DFT results

ωB97M-V//PBE0-D3(BJ) predicts that the gas-phase reaction Sn(NMe2)4 + H2O → Sn(NMe2)3(OH) + HNMe2 (remark: not checked against measurements; the reactants first form a complex; the barrier from the reactants' complex may be much higher) has an enthalpy of activation, ΔH‡, at T = 298 K for a single step, with separated reactants as the zero of enthalpy of -3.8 kJ mol⁻¹, a single-step activation free energy from separated reactants at 298 K and 1 bar of 41 kJ mol⁻¹, a single-step activation free energy from separated reactants at 500 K and 1 bar of 70 kJ mol⁻¹ and a single-step activation free energy from separated reactants at 700 K and 1 bar of 99 kJ mol⁻¹.
RPBE//PBE0-D3(BJ) predicts that the gas-phase reaction SiCl3OCH(CH2N(CH3)2)(CH3) → CH3N(CH3)CH2C(CH3)O + SiHCl3 (remark: the same calculation in ωB97M-V missed its lab check on main-group barriers) has a ΔH‡ at 298 K for one step of 237.5 kJ mol⁻¹.
PBE0-D3(BJ) predicts that the gas-phase reaction Zr(OMe)4 + NH3 → Zr(NH2)(OMe)3 + MeOH (remark: not checked against measurements; the saddle lies below the separated products; the barrier from the reactants' complex may be much higher) has an enthalpy of activation, ΔH‡, at T = 298 K for a single step, with separated reactants as the zero of enthalpy of 34.5 kJ mol⁻¹ and a ΔS^‡ of the elementary step at 298 K and 1 bar, vs. separated reactants of -139 J/(mol K).
r²SCAN-D4//PBE0-D3(BJ) gives the gas-phase reaction SiMe3(NiPr2) → SiMe3(NHiPr) + propene (remark: not checked against measurements) an enthalpy of activation, ΔH‡, at T = 298 K for one step of 267.6 kJ mol⁻¹.
CCSD(T)//PBE0-D3(BJ) gives the gas-phase reaction ReF6 + NH3 → ReF5(NH2) + HF (remark: not checked against measurements; spin-orbit coupling is treated only roughly; the barrier from the reactants' complex may be much higher) an enthalpy of activation, ΔH‡, at T = 298 K for a single step, with separated reactants as the zero of enthalpy of 67.2 kJ mol⁻¹.
ωB97M-V//PBE0-D3(BJ) gives the gas-phase reaction Ga(iPr-amd) + H2O → Ga(OH) + HiPr-amd (iPr-amd: N,N'-diisopropylacetamidinato) (remark: not checked against measurements; the saddle lies below the separated products; the reactants first form a complex; the barrier from the reactants' complex may be much higher) an enthalpy of activation, ΔH‡, at T = 298 K for a single step, with separated reactants as the zero of enthalpy of -18.3 kJ mol⁻¹, a single-step activation free energy from separated reactants at 298 K and 1 bar of 35 kJ mol⁻¹, a single-step activation free energy from separated reactants at 500 K and 1 bar of 70 kJ mol⁻¹ and a single-step activation free energy from separated reactants at 700 K and 1 bar of 104 kJ mol⁻¹.
r²SCAN-D4//PBE0-D3(BJ) predicts that the gas-phase reaction Al(dmap)(CH3)2 → Al(CH3N(CH3)CHCH(CH3)O)(CH3) + CH4 (dmap: 1-dimethylamino-2-propoxide) (remark: the same calculation in ωB97M-V missed its lab check on main-group barriers) has a ΔH‡ at 298 K for one step of 243.6 kJ mol⁻¹.
r²SCAN-D4//PBE0-D3(BJ) predicts that the gas-phase reaction cyclo[C(CH2CH3)(SiH3)CHCHCHCH] → cyclo[CH(CH2CH3)CHCHCHCH] + SiH2 (remark: the same calculation in ωB97M-V missed its lab check on main-group barriers; the saddle lies below the separated products) has a ΔH‡ at 298 K for one step of 254.9 kJ mol⁻¹.
PBE0-D3(BJ)//ωB97X-D3(BJ) predicts that the silylation channel of the gas-phase TaF5 + Si2H6 reaction leading to Ta(SiH3)F4 + SiH3F (remark: not checked against measurements) has an enthalpy of activation at 298 K (singlet pathway, from separated reactants) of 98.1 kJ mol⁻¹.
PBE0-D3(BJ) predicts that the gas-phase reaction SiH3(iPr) → SiH2 + C3H8 (remark: the same calculation in ωB97M-V missed its lab check) has an enthalpy of activation, ΔH‡, at T = 298 K for one step of 268.7 kJ mol⁻¹ and an entropy of activation at 298 K and 1 bar (one step) of 4 J/(mol K).
CCSD(T)//PBE0-D3(BJ) gives the gas-phase reaction Al(C2H5)2Br → AlH(C2H5)Br + C2H4 (remark: the same calculation in ωB97M-V missed its lab check on main-group barriers) a ΔH‡ at 298 K for one step of 141.1 kJ mol⁻¹.
PBE0-D3(BJ) predicts that the gas-phase reaction TaF4(OiPr) → TaF4(OH) + propene (remark: not checked against measurements) has an enthalpy of activation, ΔH‡, at T = 298 K for one step of 181.8 kJ mol⁻¹ and an entropy of activation at 298 K and 1 bar (one step) of -9 J/(mol K).
CCSD(T)//PBE0-D3(BJ) predicts that the gas-phase reaction PCl3 + HF → PFCl2 + HCl (remark: not checked against measurements; the barrier from the reactants' complex may be much higher) has an enthalpy of activation, ΔH‡, at T = 298 K for a single step, with separated reactants as the zero of enthalpy of 154.2 kJ mol⁻¹.
ωB97M-V//PBE0-D3(BJ) predicts that the gas-phase reaction P(OiPr)3 → P(OH)(OiPr)2 + propene (remark: not checked against measurements) has an enthalpy of activation, ΔH‡, at T = 298 K for one step of 236.9 kJ mol⁻¹, a Gibbs free energy of activation at 298 K and 1 bar (one step) of 234 kJ mol⁻¹, a Gibbs free energy of activation at 500 K and 1 bar (one step) of 232 kJ mol⁻¹ and a Gibbs free energy of activation at 700 K and 1 bar (one step) of 230 kJ mol⁻¹.
PW6B95-D3(BJ)//ωB97X-D3(BJ) gives the gas-phase reaction RuO4 + SiH3NHSiH3 → RuO3(N(SiH3)2)(OH) (second reactant: a molecular model of an imide bridge; surface modeled: silicon nitride) (remark: not checked against measurements; spin-contaminated; part of the path wasn't followed, so the barrier may be higher) an enthalpy of activation at 298 K (singlet pathway, from separated reactants) of 125.4 kJ mol⁻¹.
PW6B95-D3(BJ)//ωB97X-D3(BJ) gives the gas-phase ligand exchange Rh(acac)3 + AlH3 → RhH(acac)2 + AlH2(acac) (acac: acetylacetonate) (remark: not checked against measurements) an enthalpy of activation at 298 K (singlet pathway, from separated reactants) of 27.1 kJ mol⁻¹.